Within transition-state theory on rev-vdW-DF2//r2SCAN+rVV10, the reaction O-H* + RuO4 → O-RuO3(OH)* at a full inhibitor layer of trimethoxy(phenyl)silane (bound by SiPh(OMe)3 + H* → SiC8H11O2* + CH4O; 2.1 per nm²), less one molecule per cell, on amorphous SiO2 with 4.1 OH per nm² (1.45 nm² cell, gas at 10 Pa) (remark: not checked against measurements; a lower path may exist; one patch of a glass that a learned potential made; the reference layer relaxed to a lower form; the slab has a lower form; with estimated vibrations) is found to have a log10 of the forward rate constant from the adsorbed state (s⁻¹) at 250 °C of -1.2.
one Ne atom on free-standing monolayer 1T-HfS2 with one S vacancy in the upper face was studied in r2SCAN+rVV10 (remark: r2SCAN+rVV10 missed its lab check on the few such cases measured), where its potential energy at the permeation saddle point relative to infinite gas–sheet separation equals 3.52 eV, its adsorption energy (in its physisorption well on the upper side, negative if bound) equals -0.131 eV, its adsorption energy (in its physisorption well on the way out below, negative if bound) equals -0.051 eV and its barrier to pass through the sheet from its physisorption well on the upper side equals 3.65 eV.
A Ga atom (bonded to 4 O; to 5 O without the defect; 2.12 Å from the defect) at an O vacancy (charge 0; the missing O was bonded to 3 Ga; nearest metals Ga at 1.4 Å, Ga at 1.6 Å, Ga at 2.1 Å, Ga at 2.8 Å and Ga at 3.4 Å) in amorphous oxide with a metal composition of In:Ga:Zn = 1:4:1 was studied in LAK on r2SCAN geometries (remark: such values missed their lab check; a learned potential made the glass), where its C_Q(⁷¹Ga) equals -22.6 MHz.
the reaction CH2CHCHCH2* + O* → CH2CHCHCH* + OH* on Ru(10-11) was studied in RPBE//rev-vdW-DF2, where its activation barrier from reactants adsorbed at infinite separation equals 1.31 eV.